formula, space group, functional, result
cubic Sc12Ni6Si, Im-3, r²SCAN, atomic volume 18.8 Å³ per atom
double perovskite Ba2MnMoO6, -, HSE, "κ-weighted median phonon MFP (HSE06, BTE, 300 K) 7.4 nm; relative contribution of four-phonon processes to the scattering of heat-carrying modes at 300 K, from the Boltzmann transport equation with HSE06 15.0 %"
tetragonal Zn2SnSiAs4, I-4, r²SCAN, E_form -0.26 eV atom⁻¹
SrIn2O4, Pnma, r2SCAN+rVV10, E_form -2.31 eV atom⁻¹
tetragonal YAgCr2O8, I-4m2, r²SCAN, maximum phonon frequency ω_max at the Gamma point (no NAC) 936 cm-1; ratio of strongest-line to total infrared intensity (I_max/I_tot) 48 %; integrated molar absorption coefficient of the strongest IR line 4012 km/mol per formula unit; total integrated infrared absorption intensity per unit volume 52.60 km/mol per Å³; wavenumber of the most intense infrared absorption band 871 cm-1
orthorhombic Ba2Ta2O7, Cmcm, HSE, theoretical Eg (direct) 4.42 eV; theoretical band-gap energy (incl. SOC) 4.35 eV
(10-1) monoclinic Al2Se5 surface, C2/m, r2SCAN+rVV10, specific surface energy 0.16 J/m²
(011) orthorhombic MnFe14Al surface, Cmmm, r²SCAN, specific surface energy 2.24 J/m²